Simulation summary

With B2GP-PLYP-D3(BJ)//ωB97X-D3(BJ), we obtain for the gas-phase dissociative ionization e⁻ + BH(OtBu) → B(OtBu) + H⁺ + 2 e⁻ (remark: not checked against measurements) a 0 K thermochemical limit for the reaction of 15.91 eV. With rev-vdW-DF2//r2SCAN+rVV10, we obtain for the reaction O-H* + HfCl4 → O-HfCl3* + HCl at a full inhibitor layer of aniline (bound by aniline + OH* → C6H6N* + H2O; 4.5 per nm²), less one molecule per cell, on amorphous Al2O3 surface with an OH density of 7.2 nm⁻² (supercell area of 1.11 nm²) (remark: not checked against measurements; one patch of a glass that a learned potential made; the slab has a lower form) a reaction energy between isolated reactants and isolated products of -0.45 eV. Calculations on an O vacancy near the SiO2/4H-SiC interface on the polar basal-plane faces (0.9 Å into the amorphous SiO2 from interface 1, the Si face, (0001), of 4H-SiC against SiO2, total charge 0, reaction: Si-Si + H2O → Si-OH + H-Si) with HSE06 hybrid DFT (remark: one path at one site in one model; the bonds that change differ from those named; an end point may not be fully relaxed; more than one step, with one saddle converged; not checked against measurements) yield a saddle-point energy relative to the neutral site and H2O at infinite separation of 1.95 eV. Calculations on the 13-cation-layer unsupported (110) slab of anatase TiO2 (space group I41/amd) (adsorbate-free) with r2SCAN+rVV10 (remark: not checked against measurements) yield a surface stress f along the 5.34 Å cell axis (f > 0 for tension) of -1.10 N/m, a surface stress perpendicular to the 5.34 Å cell edge (tensile positive) of 0.74 N/m and an abs. shear surface stress (along the 5.34 Å cell axis) of 0.00 N/m. Calculations on an In atom (bonded to 6 O at 2.00 to 2.41 Å) in amorphous In-Ga-Zn oxide (In:Ga:Zn = 3:2:1) (defect-free, quenched sample 1) with HSE06 on r2SCAN geometries (remark: such values missed their lab check, which had only other elements; a learned potential made the glass; the sign means little, as η is near 1) yield a C_Q (e²qQ/h) of ¹¹⁵In of 169 MHz. Calculations on the gas-phase reaction PMe2(OiPr) → PMe2 + OiPr with PBE0-D3(BJ) yield a P-O internuclear distance to the outgoing ligand in the undissociated reactant of 1.653 Å, a sum of Wiberg-Mayer bond orders to the leaving ligand of 0.82, a relaxed stretching force constant of the bond being broken of 398 N/m, a Bader charge of the leaving ligand in the reactant of -0.77 e and an electronic bond dissociation energy without fragment relaxation of 359 kJ mol⁻¹. With r2SCAN meta-GGA, we obtain for an O atom (neighbours Ga at 1.90 Å (which has 4 O), Zn at 1.96 Å (3 O), Zn at 2.03 Å (5 O), Zn at 2.07 Å (3 O); 2.93 Å from the defect) at an O vacancy (charge 0; the missing O was bonded to 1 Ga and 3 Zn; nearest metals Ga at 1.6 Å, Zn at 1.6 Å, Zn at 1.9 Å, Zn at 2.5 Å and Zn at 3.3 Å) in amorphous InGaZnO_x (In/Ga/Zn molar ratio 1/3/6) (remark: not checked against measurements; a learned potential made the glass; with the core hole its sign may differ) an O 1s BE shift (initial state only) vs. mean O BE of the defect-free film of 0.43 eV and an O 1s binding energy shift without final-state effects, relative to the same atom in the absence of the defect of 0.24 eV. Calculations on an O atom (bonded to 3 In; 2.64 Å from the defect) at interstitial H (charge -1; as H on metal; nearest metals In at 1.8 Å, In at 2.1 Å, Zn at 2.3 Å, In at 3.2 Å and In at 3.3 Å) in amorphous In-Ga-Zn oxide (In:Ga:Zn = 5:1:3) with LAK on r2SCAN geometries (remark: such values missed their lab check; a learned potential made the glass; usually not the lowest form at this charge; includes a lasting rearrangement of the glass) yield a C_Q(¹⁷O) of 4.17 MHz. Calculations on the reaction [C2H3O2]* + HfCpCl3 → Cl* + [C2H3O2]Hf(C5H5)Cl2 (HfCpCl3 = trichloro(cyclopentadienyl)hafnium) at a full inhibitor layer of acetic acid (bound by AcOH + OH* → C2H3O2* + H2O; 3.4 per nm²), less one molecule per cell, on amorphous SiO2 surface with an OH density of 4.1 nm⁻² (lateral cell area 1.45 nm², under 10 Pa of gas) with transition-state theory on r2SCAN+rVV10 (remark: not checked against measurements; an unconfirmed saddle; one patch of a glass that a learned potential made; the slab has a lower form; with estimated vibrations) yield a log10 of the net turnover frequency in s⁻¹ at 150 °C, neglecting competing reactions of -2.9, a log10 of the net turnover frequency in s⁻¹ at 250 °C, neglecting competing reactions of -2.6 and a log10 of the net turnover frequency in s⁻¹ at 350 °C, neglecting competing reactions of -2.3. With r2SCAN-D4//ωB97X-D3(BJ), we obtain for the gas-phase reaction e + SiHClI2 → SiHClI + I⁺ + 2e (remark: not checked against measurements) a 0 K thermochemical limit for the reaction of 13.32 eV. With HSE06-D3(BJ)//r2SCAN+rVV10, we obtain for the reaction O-H* + HfCl4 → O-HfCl3* + HCl at a full inhibitor layer of (dimethylamino)trimethylsilane (bound by SiMe3(NMe2) + H* → SiC3H9* + C2H7N; 2.5 per nm²) on amorphous HfO2 surface with an OH density of 6.7 nm⁻² (supercell area of 1.19 nm²) (remark: not checked against measurements; one patch of a glass that a learned potential made) a transition-state energy referenced to the reactants at infinite separation of -0.48 eV, an ETS − EIS, with the adsorbed state as initial state (IS) of 1.03 eV, a transition-state destabilization by the inhibitor (positive if raised), inhibited minus uninhibited surface at their respective best sites of 1.29 eV, an energy change of reaction from isolated reactants to adsorbed products of -0.75 eV and a reaction energy between isolated reactants and isolated products of -0.58 eV. With LAK ΔSCF on r2SCAN geometries, we obtain for an O atom (neighbours In at 2.07 Å (which has 5 O), In at 2.15 Å (6 O), In at 2.19 Å (6 O)) in amorphous InGaZnO_x (In/Ga/Zn molar ratio 10/1/1) (quenched sample no. 2, free of defects) (remark: not checked against measurements; a learned potential made the glass) a ΔEB(O 1s) with respect to the pristine-film O average of -0.52 eV. With RPBE-D3//r2SCAN+rVV10, we obtain for ZrCp(NMe2)3 adsorbed on Si0.5Ge0.5(100)-(2×1), with one H on each dimer atom (non-dissociative adsorption, θ = 0.82 nm⁻²) (remark: not checked against measurements; one random arrangement of the alloy) a binding energy to the surface (negative if bound) of -0.64 eV. With PBEsol on r2SCAN+rVV10 geometries, we obtain for a coherent, periodic (110) multilayer of perovskite-phase SrTiO3 and SrHfO3 (layer thicknesses of 1 and 1 cation planes, no external stress, P21 phase, pseudocubic a ≤ b) (remark: not checked against measurements) a mean Z*aa(Sr) of 2.52 e, a mean Born effective charge Z*bb of Sr of 2.54 e, an average Born effective charge of Sr along the c axis of 2.53 e, a mean Z*aa(Hf) of 6.35 e, a mean Born effective charge Z*bb of Hf of 6.32 e and an average Born effective charge of Hf along the c axis of 5.72 e. With scalar-relativistic PBE0, we obtain for a neutral Ne atom interacting with a neutral Br atom in vacuum (lowest electronic state found, head-on collision, vs. center-of-mass energy) (remark: not checked against measurements) a turning-point distance for a collision energy of 1 eV of 2.070 Å, a turning-point distance for a collision energy of 3 eV of 1.781 Å, a turning-point distance for a collision energy of 10 eV of 1.448 Å, a turning-point distance for a collision energy of 30 eV of 1.147 Å, a turning-point distance for a collision energy of 100 eV of 0.879 Å and a turning-point distance for a collision energy of 300 eV of 0.667 Å. Calculations on a freestanding [100]-oriented nanowire, 0.58 nm in diameter, of cubic rhodium aluminide (No. 221) (Al3Rh3 per period, 6 atoms in total) with r2SCAN meta-GGA yield a density of states at the Fermi level of 0.430 states/(eV atom).